We ran r²SCAN+rVV10 on monoclinic Zn2V2O7(111) covered by body-centered cubic Na(110) and found that its shortest interatomic distance across the interface is 2.20 Å and its dipole-induced potential shift at the interface is -2.74 eV.